{"compound": "bare RuAl(110)", "system": "surface Ru atom (bonded to 6 Al and 4 Ru, and to C of the adsorbate; level with the adsorbate-free surface's top heavy atom) beside reacted hexafluorobutadiene (split into 3 × F (on Al and Ru) and C4F3 (on Al and Ru)), coverage 1.00 per nm²", "method": "PBEsol ΔSCF on r2SCAN+rVV10 geometries", "remark": "its lab check passed, but had no case like this; other products may be lower", "Ru 3d5/2 core-level shift with respect to the substrate line [eV]": 0.48}